[Stillinger-Weber (force field)] Cd4STe3 (Cm): volume = 31.5 Å³/atom
[DFT-HSE06] V4CrRh (P2/m): volume = 12.7 Å³/atom
[DFT-PBEsol] Ga2InPd8 (Immm): volume = 15.2 Å³/atom
[PET-OMat-S (machine-learned potential)] Ag5Al4 (I4/mmm): volume = 16.9 Å³/atom